Simulation summary

At the r2SCAN on HSE06 geometries level, N on O's site next to interstitial H in cubic Y2O3 in Ia-3 (charge +1, spin 1/2, about C1 symmetry, nucleus: Y with 5 O at 2.19 to 2.34 Å, 1 N at 2.40 Å and 1 H at 2.66 Å, 2.4 Å from the atom with the most spin) (remark: this charge is never the stable one; the isotropic part lacks core polarization) shows a ⁸⁹Y Fermi contact coupling a_iso of 5.08 MHz and an anisotropic ⁸⁹Y hyperfine parameter b (A∥ = a + 2b) of -0.84 MHz. According to r2SCAN on HSE06 geometries, a Ti–Y defect pair (TiAl–YAl) in w-AlN (charge 0, spin 1/2, about Cs symmetry, nucleus: Y with 5 N at 2.16 to 2.90 Å, part of the defect, 3.14 Å from the atom with the most spin) (remark: hardly checked against measurements for such a metal; the isotropic part lacks core polarization) has a ⁸⁹Y Fermi contact coupling a_iso of 2.77 MHz and an anisotropic ⁸⁹Y hyperfine parameter b (A∥ = a + 2b) of -0.93 MHz.